First-principles data

compound; space group; system; theory; result
cubic Fe13Ge3; Pm-3m, No. 221; Co substitutional on Ge (CoGe), 1 in 6; r²SCAN+rVV10; "density of states N(E) averaged over approximately E_F ± 0.4 eV 0.580 states/eV per atom; spin polarization near E_F -38.82 %; total magnetic moment per cell 68.92 μB; maximum spin magnetic moment on a single atom 2.861 μB"
YSc2Pd3; P4/mmm; (110) surface, 4.7 Å film; GGA-PBEsol; surface formation energy 1.18 J/m^2
Heusler ScPd2Sn; Fm-3m; Ti substituting for Sc, 1 in 8; SevenNet-l3i5 (machine-learned potential); substitutional energy 0.88 eV
orthorhombic Sr2PdAuIn4; Amm2, No. 38; Ni substitutional on Pd (NiPd), 1 in 4; GGA-PBEsol; density of states N(E) averaged over approximately E_F ± 0.4 eV 0.421 states/eV per atom